## wurtzite AlN (P63mc), Hf on Al's site next to a vacancy of Al, charge -1, spin 1/2, about C1 symmetry, nucleus: N with 4 Al at 1.88 to 1.90 Å, 2.89 Å from the atom with the most spin
PBEsol on HSE06 geometries results
isotropic ¹⁴N hyperfine coupling a: 2.96 MHz
axial ¹⁴N hyperfine coupling b (A∥ = a + 2b): 1.97 MHz
quadrupole coupling eQVzz/h of ¹⁴N: -0.06 MHz
net spin on the atom (in its Voronoi cell): 0.036 electrons

## wurtzite GaN (P63mc), Cr on Ga's site, charge -1, spin 2, about C3v symmetry, nucleus: N with 4 Ga at 1.93 to 1.96 Å, 4.95 Å from the atom with the most spin, mean of 6 alike
HSE06 hybrid DFT results
isotropic ¹⁴N hyperfine coupling a: 0.97 MHz
axial ¹⁴N hyperfine coupling b (A∥ = a + 2b): 0.09 MHz
quadrupole coupling eQVzz/h of ¹⁴N: -0.30 MHz
field-gradient asymmetry η: 0.18
net spin on the atom (in its Voronoi cell): 0.005 electrons
net s spin on the atom (in its PAW sphere): 0.001 electrons